Calculated properties

Q: What does PBEsol give for BaPdF5 (#71) (biaxially strained by -0.5% in the (001) plane)?
A: The N(E) within ~0.2 eV of EF is 0.085 states/eV per atom, the E_strain is 0.553 meV/atom and the average of the two in-plane principal stresses (tension taken as positive) is -0.860 GPa.

Task: estimate the PBEsol result for ScPt5In2 (#139).
Answer: N(E) within ~0.2 eV of EF 0.294 states/eV per atom

Task: estimate the LDA result for NiAs-type IrSn (P63/mmc) (-1.5% biaxial strain in the (11-20) plane).
Answer: N(E) within ~0.2 eV of EF 0.434 states/eV per atom, average Fermi velocity 7.106 10⁵ m/s, E_strain 6.325 meV/atom and average of the two in-plane principal stresses (tension taken as positive) -3.450 GPa

Task: estimate the LDA result for NiAs-type AlP (P63/mmc).
Answer: N(E) within ~0.2 eV of EF 0.170 states/eV per atom and average Fermi velocity 6.167 10⁵ m/s

Q: What does PBEsol+SOC give for FeRhPd (#129)?
A: The N(E) within ~0.2 eV of EF is 1.078 states/eV per atom, the maximum spin magnetic moment on a single atom is 2.755 Bohr magnetons and the highest atom-resolved orbital moment mL in absolute value is 0.061 Bohr magnetons.

Q: What does r2SCAN give for MnB4 (#58) (biaxially strained by +1% in the (100) plane)?
A: The N(E) within ~0.2 eV of EF is 0.113 states/eV per atom, the spin polarization near the Fermi level is 0.03 % and the maximum spin magnetic moment on a single atom is 0.765 Bohr magnetons.

Task: estimate the HSE06 result for RuRhP (#216).
Answer: N(E) within ~0.2 eV of EF 0.637 states/eV per atom and average Fermi velocity 6.902 10⁵ m/s

Q: What does PBEsol give for Cd3In2Al (#65) (biaxially strained by -3.6% in the (001) plane)?
A: The N(E) within ~0.2 eV of EF is 0.388 states/eV per atom and the average of the two in-plane principal stresses (tension taken as positive) is -2.355 GPa.

Q: What does HISS give for MnWCo3 (#9) (lattice parameters set to TaWCo3 values)?
A: The N(E) within ~0.2 eV of EF is 0.349 states/eV per atom, the spin polarization near the Fermi level is 14.36 % and the maximum spin magnetic moment on a single atom is 4.127 Bohr magnetons.

Task: estimate the BLYP result for Y3NiAl3Ge2 (#189).
Answer: N(E) within ~0.2 eV of EF 0.518 states/eV per atom

Q: What does r2SCAN give for TiNbN2 (#123) (ε_biax = +1.6% in the (001) plane, all other strains zero)?
A: The N(E) within ~0.2 eV of EF is 0.478 states/eV per atom, the average Fermi velocity is 7.740 10⁵ m/s and the average of the two in-plane principal stresses (tension taken as positive) is 11.24 GPa.

Q: What does LDA give for Ti5IrGa2 (#139)?
A: The N(E) within ~0.2 eV of EF is 0.702 states/eV per atom.

Q: What does r2SCAN give for Co4PtNi4 (I4/mmm) (+1.2% uniaxial strain along [100])?
A: The N(E) within ~0.2 eV of EF is 0.858 states/eV per atom, the spin polarization near the Fermi level is -67.01 %, the maximum spin magnetic moment on a single atom is 1.968 Bohr magnetons, the E_strain is 1.310 meV/atom and the uniaxial stress (+ tensile, − compressive) is 2.920 GPa.

Q: What does vdW-DF2 give for La2Co4InGa3 (#115)?
A: The N(E) within ~0.2 eV of EF is 0.671 states/eV per atom.

Q: What does PBEsol give for Ta3Ni (#223)?
A: The N(E) within ~0.2 eV of EF is 0.977 states/eV per atom.

Task: estimate the HSE06+D3(BJ) result for ZrTaSnS6 (#8) (biaxially strained by -0.5% in the (001) plane).
Answer: N(E) within ~0.2 eV of EF 0.157 states/eV per atom